Computed values

We ran r2SCAN on orthorhombic Ta$_3$Hf$_4$TiSi$_8$ in Pmm2, #25 (remark: doubtful: it includes the strain energy of another functional's geometry) and found that its enthalpy of mixing ΔH$_{mix}$ from the Pmm2 end members Ta$_3$Ti$_5$Si$_8$ and Ta$_3$Hf$_5$Si$_8$ is 4.395 meV per atom.

When orthorhombic Ta$_3$HfTi$_4$Si$_8$ in Pmm2, #25 is calculated with r2SCAN (remark: doubtful: it includes the strain energy of another functional's geometry), the enthalpy of mixing ΔH$_{mix}$ from the Pmm2 end members Ta$_3$Ti$_5$Si$_8$ and Ta$_3$Hf$_5$Si$_8$ is 8.188 meV per atom.